First-principles data

According to DFT-r2SCAN, Co₄SrB₄ (P4₂/n) has a Co 3d PDOS per atom integrated over occupied states of 7.8, an occupied Co 3d band centre relative to E_F of -2.46 eV, a B 2p PDOS per atom integrated over occupied states of 2.7 and an occupied B 2p band centre relative to E_F of -4.23 eV.
According to DFT-r2SCAN, TaGaMg₂N₄ (Pmn2₁) has a N 2p PDOS per atom integrated over occupied states of 4.5 and a normalized first moment of the occupied N 2p projected density of states about the VBM of -1.85 eV.
According to r2SCAN+rVV10, C₁₂H₁₀Cl₂N₂ (P-1) has a Cl 3p PDOS per atom integrated over occupied states of 5.0 and a normalized first moment of the occupied Cl 3p projected density of states about the VBM of -3.36 eV.
At the r2SCAN+U level, YTiP₂O₈ (C2) shows an Y 4d PDOS per atom integrated over occupied states of 1.0, a normalized first moment of the occupied Y 4d projected density of states about the VBM of -5.57 eV, a Ti 3d PDOS per atom integrated over occupied states of 2.1, a normalized first moment of the occupied Ti 3d projected density of states about the VBM of -3.06 eV, a P 3p PDOS per atom integrated over occupied states of 1.0 and a normalized first moment of the occupied P 3p projected density of states about the VBM of -7.26 eV.
According to DFT-r2SCAN, ZnIr₅Fe₄ (P4/mmm) has a Fe 3d PDOS per atom integrated over occupied states of 6.4, an occupied Fe 3d band centre relative to E_F of -3.91 eV, an Ir 5d PDOS per atom integrated over occupied states of 8.2, an occupied Ir 5d band centre relative to E_F of -3.27 eV, a Zn 3d PDOS per atom integrated over occupied states of 10 and an occupied Zn 3d band centre relative to E_F of -7.14 eV.
At the DFT-r2SCAN level, K₂CeP₂O₈ (P2₁/c) shows a K 3p PDOS per atom integrated over occupied states of 6.0, a normalized first moment of the occupied K 3p projected density of states about the VBM of -10.96 eV, a Ce 5d PDOS per atom integrated over occupied states of 1.3, a normalized first moment of the occupied Ce 5d projected density of states about the VBM of -3.30 eV, a Ce 4f PDOS per atom integrated over occupied states of 0.8 and a normalized first moment of the occupied Ce 4f projected density of states about the VBM of -1.23 eV.
According to r2SCAN+rVV10, BaOs2F12 (P-1) has a Ba 5p PDOS per atom integrated over occupied states of 6.0, a normalized first moment of the occupied Ba 5p projected density of states about the VBM of -10.76 eV, an Os 5d PDOS per atom integrated over occupied states of 5.0, a normalized first moment of the occupied Os 5d projected density of states about the VBM of -4.33 eV, a F 2p PDOS per atom integrated over occupied states of 5.5 and a normalized first moment of the occupied F 2p projected density of states about the VBM of -4.05 eV.
According to r2SCAN+rVV10, Cs₅H₃Br₂ (C2/m) has a Cs 5p PDOS per atom integrated over occupied states of 6.0, a normalized first moment of the occupied Cs 5p projected density of states about the VBM of -8.34 eV, a H 1s PDOS per atom integrated over occupied states of 1.6, a normalized first moment of the occupied H 1s projected density of states about the VBM of -0.38 eV, a Br 4p PDOS per atom integrated over occupied states of 5.8 and a normalized first moment of the occupied Br 4p projected density of states about the VBM of -2.54 eV.
At the r2SCAN+rVV10 level, C₁₀H₂₈Cl₄P₄Si (P-1) shows a Cl 3p PDOS per atom integrated over occupied states of 5.5 and a normalized first moment of the occupied Cl 3p projected density of states about the VBM of -2.22 eV.
At the DFT-r2SCAN level, Sn₂CuRhLa (P4/nmm) shows a Cu 3d PDOS per atom integrated over occupied states of 9.7, an occupied Cu 3d band centre relative to E_F of -3.51 eV, a Sn 5s PDOS per atom integrated over occupied states of 1.4, an occupied Sn 5s band centre relative to E_F of -7.76 eV, a Sn 5p PDOS per atom integrated over occupied states of 2.8 and an occupied Sn 5p band centre relative to E_F of -3.08 eV.
At the DFT-r2SCAN level, Ba4LaBi3O12 (Im-3m) shows a Ba 5p PDOS per atom integrated over occupied states of 5.9, an occupied Ba 5p band centre relative to E_F of -12.97 eV, a La 5d PDOS per atom integrated over occupied states of 1.4, an occupied La 5d band centre relative to E_F of -3.91 eV, a La 4f PDOS per atom integrated over occupied states of 0.3 and an occupied La 4f band centre relative to E_F of -2.94 eV.
At the DFT-r2SCAN level, Ca2Si3 (Cmcm) shows a Si 3p PDOS per atom integrated over occupied states of 3.4 and an occupied Si 3p band centre relative to E_F of -3.69 eV.
At the r2SCAN+rVV10 level, InBaNaTe₃ (P2₁/m) shows a Ba 5p PDOS per atom integrated over occupied states of 6.0, a normalized first moment of the occupied Ba 5p projected density of states about the VBM of -13.00 eV, an In 5s PDOS per atom integrated over occupied states of 1.1, a normalized first moment of the occupied In 5s projected density of states about the VBM of -5.84 eV, an In 5p PDOS per atom integrated over occupied states of 1.8 and a Te 5s PDOS per atom integrated over occupied states of 1.8.
At the DFT-r2SCAN level, CuLa₃Ge (C2/m) shows a Ge 4s PDOS per atom integrated over occupied states of 1.4, an occupied Ge 4s band centre relative to E_F of -7.81 eV, a Ge 4p PDOS per atom integrated over occupied states of 2.9 and an occupied Ge 4p band centre relative to E_F of -1.65 eV.
At the DFT-r2SCAN level, In₃Au₂Ba₂ (C2/m) shows an In 5p PDOS per atom integrated over occupied states of 2.5 and an occupied In 5p band centre relative to E_F of -2.58 eV.
At the r2SCAN+U level, Mg₂NiSe₂O₆Cl₂ (C2/m) shows an O 2p PDOS per atom integrated over occupied states of 5.0 and a normalized first moment of the occupied O 2p projected density of states about the VBM of -3.01 eV.